Simulation summary

pristine (0001) surface of hexagonal La₂O₃, ordered monolayer of the amine C10H6F17N (R-NH2 → RNH2*, R = 1H,1H,2H,2H-perfluorodecyl), 1-molecule cell, 2.49 molecules/nm²; rev-vdW-DF2; number of gauche defects in the tails 1 per cell; mean molecule–substrate bond count 2 per molecule; N_ads–La_surf bond distance 2.76 Å; F_ads–La_surf bond distance 3.14 Å
Ge(110), each top Ge atom capped by one H, after adsorption of 0.7 HF nm⁻², reaction HF(g) → HF(surface, split or whole), surface unit cell of 1.36 nm²; RPBE//r²SCAN+rVV10 (remark: r2SCAN+rVV10 missed its lab check on metals; a rebuilt layer, which a real surface needn't reach); average ΔE of reaction over the coverage range from zero to the present coverage 0.36 eV
reactant complex of the gas-phase abstraction Co(tmeda)Cl2 + Cl → Co(CH3N(CH2)CH2CH2N(CH3)CH3)Cl2 + HCl, triplet; tmeda: tetramethylethylenediamine; PBE0-D3(BJ)//ωB97X-D3(BJ) (remark: not checked against measurements); relative enthalpy at 298 K (vs. separated reactants) -105.7 kJ mol⁻¹
gas-phase protolysis Ir(CH2CHCHCH2)Cp + HI → Ir(CH2CHCHCH2)I + CpH; ωB97M-V//ωB97X-D3(BJ) (remark: this method missed its lab check on activation energies); singlet TS enthalpy relative to isolated reactants (T = 298 K) 102.7 kJ mol⁻¹
amorphous indium gallium zinc oxide with an atomic ratio of In:Ga:Zn = 3:1:1, metal with a share of the trapped electrons at an O vacancy (charge 0); HSE06 on r²SCAN geometries (remark: such values missed their lab check, which had only other elements; a learned potential made the glass; some sites may ionize in a larger cell; some sites aren't minima in HSE06; some sites include a lasting rearrangement of the glass); average magnitude of C_Q = e²qQ/h for ¹¹⁵In over 39 sites where the species is In 242 MHz; ¹¹⁵In C_Q magnitude (min. of 39 In sites) 100 MHz; maximum magnitude of the ¹¹⁵In quadrupolar coupling constant C_Q over 39 In sites 554 MHz; spread (1 s.d.) in the absolute value of the nuclear quadrupole coupling constant C_Q of ¹¹⁵In among 39 sites where the atom is indium 100 MHz; site-averaged magnitude of C_Q for ¹¹⁵In coordinated to 3 O (6 sites) 324 MHz; site-averaged magnitude of C_Q for ¹¹⁵In coordinated to 4 O (24 sites) 238 MHz
Al- and W-codoped o-HfO₂ (Pca2₁), Al at 6.25% and W at 3.12% of the cation sublattice, 0 GPa, one Hf₂₉Al₂WO₆₄ quasirandom supercell, spatially uniform +P to −P switching, cross-plane oxygen motion through Pbcm; DFT (LDA) (remark: not checked against measurements); activation barrier for ferroelectric switching 159.0 meV per formula unit; energy difference between the reversed and initial states at fixed dopant positions 10.5 meV per formula unit; half of the polarisation reversal 2P_s along the c-axis 72.8 μC/cm²
clean rutile TiO₂(110), ordered monolayer of the phosphonic acid C6H6F9O3P (R-PO(OH)2 → RPO3H* + H*, R = 1H,1H,2H,2H-perfluorohexyl, H* on a surface anion), 1-molecule cell, 2.61 molecules/nm²; r²SCAN+rVV10 on rev-vdW-DF2 geometries (remark: not checked against measurements; sensitive to the slab's thickness); energy of reaction per attached molecule starting from the unfunctionalised substrate and the gas (negative if downhill) -3.36 eV
Sb₂Te₃, struck Sb lattice atom, tetradymite-type host, struck atom bonded to 6 Te, 140-atom supercell, 0 K, lattice from r2SCAN+rVV10, kick about 3° from [0001], 53° from a neighbour bond, straight-line path 2.2 Å from the Te atom 4.8 Å ahead, one MD trajectory after a 4.38 eV recoil; PBEsol on r²SCAN geometries (remark: not checked against measurements); excess potential energy ΔE_pot over the pristine lattice at the trajectory's highest-energy snapshot 3.10 eV
m-HfO₂, V_O-S_O pair, 3-fold Hf-coordinated O site (mean distance 2.08 Å) and 3-fold Hf-coordinated O site (mean distance 2.08 Å), total magnetic moment 1 μB for q = +3 and 0 μB for q = +2, metastable configuration for q = +2; HISS (remark: it has rearranged away from the named sites; one charge is never the lowest (negative U); such values missed their lab check); emission bandwidth at 0 K for electron capture by a center of charge +3 0.60 eV
aqueous Si-O scission with HF₂⁻ as the etching species (Si(OSiH₃)F₂-OSiH₃ cluster for SiO₂), explicit solvation by 2 further H2O, 1 mol dm⁻³ etchant, by an associative mechanism; r²SCAN-D4/SMD//B3LYP-D4 (remark: this method missed its lab check); ΔG‡ at 25 °C (maximum rise in G from the reactants or any prior minimum) 21.3 kJ mol⁻¹; log10 k (Eyring, per bond, k in s⁻¹, 25 °C, 1 M etchant) 9.1
TiSi (Pnma, no. 62), freestanding 2.93-nm-thick (100)-oriented thin film, 36 atomic planes, Ti termination top and bottom, bulk-truncated d12(Ti–Si) = 0.86 Å, 300 K, I ∥ [001]; DFT (r2SCAN) (remark: not checked against measurements); ballistic electrical conductance per unit width with a rigid -0.2 eV shift of the Fermi level 9.93 G₀/nm; ballistic electrical conductance per unit width with a rigid -0.1 eV shift of the Fermi level 7.10 G₀/nm; ballistic electrical conductance per unit width with a rigid +0.1 eV shift of the Fermi level 9.83 G₀/nm; ballistic electrical conductance per unit width with a rigid +0.2 eV shift of the Fermi level 11.4 G₀/nm
a-SiO₂ with OH coverage of 4.1 nm⁻², N atom (in C6H16N2Zr; bonded to 2 C and Zr; one of 2 alike) of the adsorbed product of the step O-H* + O-Zr(NEtMe)3* → (O)2Zr(NEtMe)2* + HNEtMe (earlier: Zr(NEtMe)4 binds at O-H and loses NEtMe as HNEtMe), surface coverage 0.69 nm⁻²; r²SCAN ΔSCF on r²SCAN+rVV10 geometries (remark: not checked against measurements; one small patch, and a learned potential made the glass; the surface is metastable, as it has a lower form; the product may have lower forms); shift in nitrogen 1s binding energy from that of nitrogen bonded to 2 C and Zr in gaseous tetrakis(ethylmethylamino)zirconium 0.62 eV; initial-state part of the N 1s shift (relative to N bonded to 2 C and Zr in gaseous Zr(NEtMe)4) 1.08 eV; final-state (screening) part of the N 1s shift (relative to N bonded to 2 C and Zr in gaseous Zr(NEtMe)4) -0.46 eV